DFT results

## amorphous phase of Sc2O3, reaction Sc-O + H2O → Sc-OH + H-O of one molecule with one Sc-O bond, at one 2.04 Å bond picked as typical, with the attacked Sc bonded to 5 O, and the leaving O to 4 Sc at angles of 88°, 89° and 134° to the bond, in the product
r2SCAN+rVV10 results
remark: a learned potential made the glass; other bonds change too; the molecule falls apart with no barrier; the attacked bond doesn't fully break
Bader charge of the attacked Sc: 2.04 e
Bader charge of the leaving O: -1.42 e
Bader charge of the molecule's O: -1.34 e
Bader charge of the transferred H: 0.62 e